Calculated properties

## LiAuSn2 in P-3m1
DFT-PBEsol results
near-Fermi-level density of states (DOS, window half-width ≈ 0.2 eV): 0.354 states/eV per atom
mean Fermi velocity ⟨v_F⟩: 9.885 10⁵ m/s

## L12 MnPt3 in Pm-3m, (111) surface, 4.4 Å film
DFT (LDA) results
near-Fermi-level density of states (DOS, window half-width ≈ 0.2 eV): 1.219 states/eV per atom
spin polarization near the Fermi level: 11.73 %
maximum local spin moment: 3.667 Bohr magnetons

## ordered Mg0.5Cd0.5Ag in Fm-3m
DFT-PBEsol results
near-Fermi-level density of states (DOS, window half-width ≈ 0.2 eV): 0.262 states/eV per atom
mean Fermi velocity ⟨v_F⟩: 13.77 10⁵ m/s

## HfTaSi (010) surface in Pnma, slab thickness = 3.6 Å
DFT-PBEsol results
near-Fermi-level density of states (DOS, window half-width ≈ 0.2 eV): 0.768 states/eV per atom

## NiPdSi2 in Pmn21
AM05 results
near-Fermi-level density of states (DOS, window half-width ≈ 0.2 eV): 0.248 states/eV per atom

## TaNbN2 in Imm2, (100) surface, 5.8 Å film
DFT (LDA) results
near-Fermi-level density of states (DOS, window half-width ≈ 0.2 eV): 0.616 states/eV per atom

## AgAl (11-20) surface in R-3m, slab thickness = 7.3 Å
DFT-PBE results
near-Fermi-level density of states (DOS, window half-width ≈ 0.2 eV): 0.340 states/eV per atom

## rock-salt scandium antimonide (001) surface, slab thickness = 5.9 Å
DFT-PBE results
remark: doubtful
near-Fermi-level density of states (DOS, window half-width ≈ 0.2 eV): 0.139 states/eV per atom

## diiron arsenide (001) surface in P4/nmm, slab thickness = 11.6 Å
revPBE results
near-Fermi-level density of states (DOS, window half-width ≈ 0.2 eV): 0.882 states/eV per atom
spin polarization near the Fermi level: -37.73 %
maximum local spin moment: 2.476 Bohr magnetons

## β-FeB in Pnma, (001) surface, 4.0 Å film
DFT-PBE results
near-Fermi-level density of states (DOS, window half-width ≈ 0.2 eV): 0.342 states/eV per atom
spin polarization near the Fermi level: -43.94 %
maximum local spin moment: 2.507 Bohr magnetons

## simple cubic germanium (001) surface, slab thickness = 16.3 Å
DFT (LDA) results
near-Fermi-level density of states (DOS, window half-width ≈ 0.2 eV): 0.450 states/eV per atom

## PtSn4 (001) surface in Ccce, slab thickness = 9.8 Å
DFT-PBE results
near-Fermi-level density of states (DOS, window half-width ≈ 0.2 eV): 0.575 states/eV per atom

## bcc mercury
DFT-PBE results
near-Fermi-level density of states (DOS, window half-width ≈ 0.2 eV): 0.195 states/eV per atom
mean Fermi velocity ⟨v_F⟩: 9.726 10⁵ m/s

## cobalt, film, in (110) orientation,, film thickness ~8 Å
DFT-PBE results
near-Fermi-level density of states (DOS, window half-width ≈ 0.2 eV): 1.111 states/eV per atom
spin polarization near the Fermi level: -73.53 %
maximum local spin moment: 1.868 Bohr magnetons

## Ni2InSb (100) surface in Pmn21, slab thickness = 5.8 Å
DFT-PBEsol results
near-Fermi-level density of states (DOS, window half-width ≈ 0.2 eV): 0.653 states/eV per atom

## InP, (110) film, about 8 Å thick, with Ga for the outermost In
DFT-PBEsol results
near-Fermi-level density of states (DOS, window half-width ≈ 0.2 eV): 0.379 states/eV per atom

## RhCo (11-20) surface in R-3m, slab thickness = 6.5 Å
DFT-PBE results
near-Fermi-level density of states (DOS, window half-width ≈ 0.2 eV): 1.455 states/eV per atom
spin polarization near the Fermi level: -22.96 %
maximum local spin moment: 1.946 Bohr magnetons

## ordered NiGe0.5Si0.5 in P21/m
PW91 results
near-Fermi-level density of states (DOS, window half-width ≈ 0.2 eV): 0.287 states/eV per atom

## PtNiSi2, film, in (010) orientation,, slab thickness of about 11 Å, surface indexed in the ordered cell
DFT (LDA) results
near-Fermi-level density of states (DOS, window half-width ≈ 0.2 eV): 0.340 states/eV per atom

## CaSr3 in Pm-3m, (111) surface, 3.4 Å film
DFT-PBE results
remark: doubtful
near-Fermi-level density of states (DOS, window half-width ≈ 0.2 eV): 1.300 states/eV per atom

## α-iron
DFT-PBEsol results
near-Fermi-level density of states (DOS, window half-width ≈ 0.2 eV): 0.972 states/eV per atom
mean Fermi velocity ⟨v_F⟩: 3.941 10⁵ m/s
spin polarization near the Fermi level: 45.71 %
maximum local spin moment: 2.189 Bohr magnetons
observed: ordered moment 2.175 μB (α, for Fe, 300 K, spin moment)

## NiCu3 (11-20) surface in R-3m, slab thickness = 6.2 Å
DFT (LDA) results
near-Fermi-level density of states (DOS, window half-width ≈ 0.2 eV): 0.624 states/eV per atom

## LiIr3 (100) surface in Imm2, slab thickness = 4.0 Å
optB88-vdW results
near-Fermi-level density of states (DOS, window half-width ≈ 0.2 eV): 1.279 states/eV per atom

## YFe2Si2 (100) surface in I4/mmm, slab thickness = 3.9 Å
DFT-PBEsol results
remark: doubtful
near-Fermi-level density of states (DOS, window half-width ≈ 0.2 eV): 1.406 states/eV per atom

## dizirconium silicide (100) surface in I4/mcm, slab thickness = 9.8 Å
DFT-PBEsol results
near-Fermi-level density of states (DOS, window half-width ≈ 0.2 eV): 0.780 states/eV per atom

## rock-salt LuBi in Fm-3m, (001) surface, 9.2 Å film
DFT-PBEsol results
near-Fermi-level density of states (DOS, window half-width ≈ 0.2 eV): 0.149 states/eV per atom

## CSi3 in R3m
PBE+D3 results
near-Fermi-level density of states (DOS, window half-width ≈ 0.2 eV): 0.187 states/eV per atom
mean Fermi velocity ⟨v_F⟩: 6.381 10⁵ m/s

## tantalum phosphide (11-20) surface in P-6m2, slab thickness = 10.0 Å
DFT (LDA) results
near-Fermi-level density of states (DOS, window half-width ≈ 0.2 eV): 0.523 states/eV per atom

## IrCoGeSi (100) surface in P21, slab thickness = 13.9 Å
DFT-PBE results
near-Fermi-level density of states (DOS, window half-width ≈ 0.2 eV): 0.694 states/eV per atom

## GaSn (10-10) surface in P63/mmc, slab thickness = 15.3 Å
DFT-PBE results
near-Fermi-level density of states (DOS, window half-width ≈ 0.2 eV): 0.398 states/eV per atom

## TiAs in P63/mmc
r2SCAN+rVV10 results
near-Fermi-level density of states (DOS, window half-width ≈ 0.2 eV): 0.465 states/eV per atom

## titanium monosilicide in Fm-3m
rev-vdW-DF2 results
near-Fermi-level density of states (DOS, window half-width ≈ 0.2 eV): 0.294 states/eV per atom
mean Fermi velocity ⟨v_F⟩: 3.484 10⁵ m/s